* U4SbPN4 (Cmmm): PBEsol+SOC net spin moment 0.46 μB per atom
* ScFeAl2 (P4/mmm): rMS-RPBEl net spin moment 0.69 μB per atom
* V2CdBr6 (C2/m): r2SCAN+D3(BJ) net spin moment 0.67 μB per atom
* ZrV2Te6 (C2/m), sheet, 2 layers: LDA (remark: doubtful: the cells may differ in a second way, such as a distortion that only some of them made, so their differences needn't come from the stated change) net spin moment 0.26 μB per atom
* TiCu<sub>3</sub>Ag<sub>5</sub> (Imm2): HSEsol net spin moment 0.20 μB per atom
* MgSnFeF<sub>6</sub>(100) surface (C2), 7.9 Å film: PBEsol net spin moment 0.44 μB per atom
* FeCo<sub>4</sub>Ni<sub>3</sub> (Pm): BEEF-vdW net spin moment 1.39 μB per atom
* MnMoP2 (P63/mmc), (11-20) surface, 4.8 Å film: HSE06 net spin moment 0.81 μB per atom
* ThNp<sub>3</sub>O<sub>4</sub>Se<sub>4</sub> (I4mm): r²SCAN net spin moment 0.75 μB per atom
* CoPt<sub>3</sub>(111) surface (Pm-3m), 4.4 Å film: r²SCAN (remark: doubtful) net spin moment 0.82 μB per atom
* PtPdNi2 (R-3m), (11-20) surface, 5.3 Å film: PBEsol net spin moment 0.46 μB per atom
* AgCo<sub>4</sub>MnTe<sub>5</sub>Se<sub>3</sub> (Cm): sX-LDA net spin moment 0.32 μB per atom
* VSn<sub>2</sub>(0001) surface (P6<sub>2</sub>22), 9.7 Å film: PBEsol (remark: doubtful) net spin moment 0.19 μB per atom
* MnNi<sub>2</sub>S<sub>6</sub> (C2/m), sheet, 1 layer: LDA net spin moment 0.33 μB per atom
* Co<sub>8</sub>Al(100) surface (I4/mmm), 11.1 Å film: HSE06 net spin moment 1.63 μB per atom
* ScZrRuCo(110) surface (P4mm), 6.7 Å film: PBEsol net spin moment 0.00 μB per atom